| Compound | Space group | Method | ⟨ħω_LO⟩ [meV] |
|---|---|---|---|
| ScInS2 | P6_3/mmc | r2SCAN | 26 |
| γ′-V2O5 | - | r2SCAN | 86 |
| trigonal Se | P3_121 | r2SCAN+rVV10 and r2SCAN | 17 |
| InSbS4 | P2/m | r2SCAN+rVV10 and r2SCAN | 35 |